Computed values

TiBr2 adsorbed on C54-TiSi2(111) with Si termination was studied in rev-vdW-DF2, where its shortest Ti–Si bond length between adsorbate and surface equals 2.64 Å, its minimum Ti-Ti bond length between adsorbate and surface equals 2.76 Å, its shortest Br–Ti bond length between adsorbate and surface equals 2.87 Å and its maximum Ti–Br bond distance in the adsorbate equals 2.56 Å.